DFT results

mercury titanate in P2<sub>1</sub>/c, O vacancy defect (Vac<sub>O</sub>) by the study of a defect in DD-RSH-CAM (on r2SCAN's structures) → defect's donor level by DD-RSH-CAM, below the conduction-band bottom 1.77 eV, defect's deepest level by DD-RSH-CAM, from the nearer band edge 1.77 eV
calcium yttrium oxide CaY<sub>2</sub>O<sub>4</sub> in Fd-3m, H at an interstitial site (H<sub>i</sub>) by the study of a defect in DD-RSH-CAM (with r2SCAN's lattice and size correction) → defect's donor level by DD-RSH-CAM, below the conduction-band bottom 2.05 eV, defect's acceptor level by DD-RSH-CAM, above the valence-band top 5.28 eV, defect's deepest level by DD-RSH-CAM, from the nearer band edge 2.05 eV, formation energy of interstitial H⁺ at the valence-band top, from H2 gas, by DD-RSH-CAM -3.21 eV